Computed values

Compound & System & Theory & Remark & q$_B$(reacting Ru, TS) [e] & q$_B$(reacting Hf, TS) [e] & q$_B$(reacting N, TS) [e] \\
\hline
Ru(0001) with a 0.25 ML p(2×2) O overlayer in hcp hollow sites & reaction Hf(NMe2)4 → Hf(NMe2)3* + NMe2* (dissociative adsorption), 1.01 nm² cell & r2SCAN+rVV10 & crowded by its periodic images & 0.24 & 2.37 & -1.06 \\